Simulation summary

Compound	System	Theory	Remark	Result
the transition state of the gas-phase oxidative addition Ru(CH2CHCHCH2)(CO)2 + CH3OH → RuH(CH2CHCHCH2)(CH3O)(CO)2	singlet path	ωB97X-D3(BJ)	-	O-H distance (breaking bond) 1.54 Å; O-H Mayer bond order (breaking bond) 0.22; Ru-O distance (forming bond) 2.12 Å; Ru-O Mayer bond order (forming bond) 0.56; Ru-H distance (forming bond) 1.60 Å; Ru-H Mayer bond order (forming bond) 0.62
transition state of the gas-phase oxidative addition Ru(cymene) + CH3OH → RuH(cymene)(CH3O)	singlet path; cymene: p-cymene	ωB97X-D3(BJ)	-	O-H distance (breaking bond) 1.19 Å; O-H Mayer bond order (breaking bond) 0.51; Ru-O distance (forming bond) 2.17 Å; Ru-O Mayer bond order (forming bond) 0.34; Ru-H distance (forming bond) 1.74 Å; Ru-H Mayer bond order (forming bond) 0.47
the gas-phase oxidative addition TaHCp2 + H2O → TaH2Cp2(OH)	-	ωB97X-D3(BJ)	the path may end in a higher isomer of the product	O-H distance (broken bond, in the product) 3.51 Å; O-H Mayer bond order (broken bond, in the product) 0.00; Ta-O distance (new bond in the product) 2.04 Å; Ta-O Mayer bond order (new bond in the product) 1.01; Ta-H distance (new bond in the product) 1.73 Å; Ta-H Mayer bond order (new bond in the product) 0.85